Calculated properties

r2SCAN+rVV10 run on tetragonal HfNiGe (No. 129) (remark: doubtful: it includes the strain energy of another functional's geometry) finished: ΔH_f = -0.7 eV/atom
PET-OMat-S (machine-learned potential) run on monoclinic Ge6SnSi3C6 (No. 6), +2% biaxial strain parallel to (001) finished: strain energy per atom = 11.00 meV per atom, average in-plane stress (tensile positive) = 5.967 GPa
PET-OMAD-S (machine-learned potential) run on monoclinic Tl2PbSe3 (No. 12) finished: ΔH_f = -0.3 eV/atom
DFT-HSE06 run on tetragonal TbMnSb2 (No. 129) finished: mean density of states in a window of roughly ±0.2 eV centred on E_F = 0.336 states/eV per atom, spin polarization around the Fermi energy = 22.99 %, maximum atom-resolved spin moment = 6.162 μ_B
HSE06+D3 run on Ca2PbCl6 (P-31m), -1.5% biaxial strain in the (0001) plane finished: strain perpendicular to the (0001) plane = 1.481 %
rVV10 run on PuGe (Pnma), +1.5% biaxial strain in the (100) plane finished: mean density of states in a window of roughly ±0.2 eV centred on E_F = 2.716 states/eV per atom, spin polarization around the Fermi energy = 87.39 %, maximum atom-resolved spin moment = 5.040 μ_B
r2SCAN+D3(BJ) run on orthorhombic HgO, -0.8% [010] uniaxial strain finished: theoretical minimum direct band gap = 1.791 eV
optPBE-vdW run on rhombohedral Ir3Sn4 (No. 166) finished: ΔH_f = -0.2 eV/atom
vdW-DF3-opt1 run on AgLi2PSe4 (I-42m) finished: harmonic mean of the directional hole effective masses = 0.947 m₀
DFT-r2SCAN run on ScGeTaO6 (P42nm) finished: θ_D from elastic constants = 620.4 K
optB88-vdW run on monoclinic Cr3Al4Ga4 (No. 8) (remark: doubtful: it includes the strain energy of another functional's geometry) finished: ΔH_f = 0.0 eV/atom
optB88-vdW run on cubic Fe3IrN (No. 221) finished: net magnetization = 1.5 μ_B/atom
DFT-PBEsol run on Na2GaBO4 (I-4) finished: cell volume per atom = 11 Å³ per atom
DFT (LDA) run on trigonal LiScSe2 (No. 156) (remark: doubtful: it includes the strain energy of another functional's geometry) finished: ΔH_f = -1.6 eV/atom
DFT-PBEsol run on monoclinic Pb2Sn2HgS5 (No. 8) (remark: doubtful) finished: harmonic mean of the directional hole effective masses = 0.233 m₀
DFT-PBEsol run on tetragonal Sc8Ru2ZnHg (No. 139) (remark: doubtful) finished: net magnetization = 0.1 μ_B/atom